DFT results

- hexagonal GeSb4Te7 (P-3m1): DFT-HSE06 calculated electronic band gap 0.51 eV; vs experimental value: GeSb4Te7 (amorphous): optical gap = 0.5 eV (film, optical transmission)
- HfTaV2Ge2 (P4mm): DFT-r2SCAN free-carrier plasma frequency 3.30 eV, Fermi velocity vF (rms) 4.12 ×10⁵ m/s, λ × ρ0 20.0 ×10⁻¹⁶ Ω m², minimum plasma energy ħω_p 2.66 eV, highest plasma frequency ωp in any direction 3.58 eV, resistivity–mean free path product along the best axis 17.2 ×10⁻¹⁶ Ω m²
- TmFe6Sn6 (P6/mmm): DFT-r2SCAN (remark: 4f moments left out) slope of ln(magnetic moment) vs. ln(volume) 0.75, B 104 GPa
- Hf4Ir3Zn (I4/mmm): DFT-r2SCAN 5d-projected local density of states at the Fermi level per eV per hafnium atom 0.44, 5d-projected local density of states at the Fermi level per eV per iridium atom 0.32, 3d-projected local density of states at the Fermi level per eV per zinc atom 0.003
- Ba2BiGa11O20 (Cm): DFT-r2SCAN elastic stiffness constant C46 1.2 GPa
- ScMgPt6 (P4/mmm): DFT-r2SCAN 3d-projected local density of states at the Fermi level per eV per scandium atom 0.34, 5d-projected local density of states at the Fermi level per eV per platinum atom 0.84
- PbICl (Pnma): r2SCAN+rVV10 electron band mass 0.43 m_e
- MgAuGa2 (Cmcm): DFT-r2SCAN nearest-neighbour spacing d(Ga–Ga) 2.57 angstrom, Au–Ga nearest-neighbor distance 2.65 angstrom, Mg–Au nearest-neighbor distance 2.72 angstrom
- Y2Se3 (C2/m): r2SCAN+rVV10 shifted to the HSE06 gap n(0) 2.52, ion-clamped dielectric constant 6.36, refractive index at a wavelength of 589 nm 2.75, birefringence Δn at long wavelengths 0.039, birefringence at a wavelength of 589 nm 0.045, direct absorption edge (α = 1 μm⁻¹) 2.87 eV
- TiVS2 (Pmma): DFT-r2SCAN unscreened Drude plasma energy 1.64 eV, minimum unscreened ħω_p over polarizations 1.47 eV, lowest plasmon excitation energy 20.91 eV, absorptance averaged over the solar spectrum in the opaque limit 58 %, T_lum (film thickness 10 nm) 39 %, hyperbolic bandwidth 0.00 eV
- Y4SeS2 (R-3m): DFT-r2SCAN (remark: metallic, and in good metals electrons carry most of the heat) bulk-to-shear modulus ratio 1.84, P-wave velocity VP 5.21 km/s, transverse elastic wave velocity vt 2.93 km/s, average sound velocity 3.25 km/s, ΘD 335 K, minimum lattice thermal conductivity 0.74 W m-1 K-1
- Rb2Cu2HfTe4 (C222): DFT-HSE06 calculated electronic band gap 1.95 eV
- Cr2FeIr9 (P4/mmm): DFT-r2SCAN total DOS at the Fermi energy calculated with SOC 0.76 per eV per atom, atomization energy per atom with SOC 5.95 eV/atom
- Zr2IrGe (P2_1/m): DFT-r2SCAN unscreened Drude plasma energy 3.86 eV, minimum unscreened ħω_p over polarizations 3.15 eV, lowest plasmon excitation energy 17.08 eV, absorptance averaged over the solar spectrum in the opaque limit 46 %, T_lum (film thickness 10 nm) 26 %, hyperbolic bandwidth 0.00 eV
- C10H4ClMnO4S (P-1): r2SCAN + SOC hole-band spin splitting 0.00 meV, valence-band linear Rashba/Dresselhaus spin-splitting coefficient 0.00 eV Å, spin-orbit-induced spin splitting in the conduction band 0.00 meV, spin-splitting coefficient αCB 0.00 eV Å
- Nb3In (P4/mmm): DFT-r2SCAN Nb 4d electron count per atom (filled states) 4.2, occupied Nb 4d band centre relative to EF -1.82 eV, In 5s electron count per atom (filled states) 1.0, occupied In 5s band centre relative to EF -6.62 eV, In 5p electron count per atom (filled states) 2.4, occupied In 5p band centre relative to EF -2.62 eV